PBEsol run on mercury arsenide HgAs2 [P-3m1], (10-11) facet, 11.1 Å thick film finished: mean distance to the nearest neighbour = 2.634 Å, distance between the film's outermost nuclei = 10.70 Å, shortest distance between two atoms = 2.482 Å